Computed values

We ran RPBE//rev-vdW-DF2 on AlI2* + NiCl2* → AlClI2* + NiCl* on Ni2Al3(10-11) (Al termination) (remark: close to its periodic image, so may depend on the cell's size; the barrier may be far too high, as the top wasn't joined to the reactant; no saddle, as the path falls straight to the products) and found that its activation energy along the proposed path, from separately adsorbed reactants is 0.96 eV.
We ran optB88-vdW//rev-vdW-DF2 on the reaction of cyclopentadienylzirconium trichloride (ZrCpCl3*) with AlCl2* to ZrCpCl2* + AlCl3* on Al-terminated D0_23 ZrAl3(110) (remark: the same calculation in rev-vdW-DF2 missed its lab check; no saddle was found on the path) and found that its activation energy along the proposed path, from separately adsorbed reactants is 0.07 eV.
When the Ti(CH3)Cl3 + H → Ti(CH3)Cl2 + HCl reaction with all species adsorbed on Si/Ti-terminated Ti5Si3(0001) is calculated with optB88-vdW//rev-vdW-DF2 (remark: the same calculation in rev-vdW-DF2 missed its lab check; the program warned about an electronic state; probably too high; no saddle, and the path may rise further), the activation energy along the proposed path, from separately adsorbed reactants is 3.51 eV.
We ran RPBE//rev-vdW-DF2 on acac(ads) + HCOOH(ads) → Hacac(ads) + HCOO(ads) on Cu(111) (Hacac: acetylacetone (enol), acac: acetylacetonate) (remark: no saddle, as the path falls straight to the products) and found that its activation energy along the proposed path, from separately adsorbed reactants is 0.68 eV.
We ran RPBE//rev-vdW-DF2 on the reaction Si2H6* + Br* → SiH3SiH2* + HBr* on Sc/Si-terminated ScSi(010) (axes c < a < b) (remark: no saddle, and the path may rise further) and found that its activation energy along the proposed path, from separately adsorbed reactants is 2.93 eV.
When the reaction dmap* + H2O2* → Hdmap* + OOH* on Ni(111) (Hdmap: 1-dimethylamino-2-propanol, dmap: 1-dimethylamino-2-propoxide) is calculated with RPBE//rev-vdW-DF2 (remark: close to its periodic image, so may depend on the cell's size; no saddle was found on the path; a reactant or product has no intact minimum; further bonds break past the saddle), the activation energy along the proposed path, from separately adsorbed reactants is 0.39 eV.
We ran rev-vdW-DF2 on NiHCl(a) + H(a) → NiCl(a) + H2(a) on NiAl(100) (Al-terminated) (remark: this method missed its lab check; no saddle was found on the path) and found that its activation energy along the proposed path, from separately adsorbed reactants is 1.22 eV.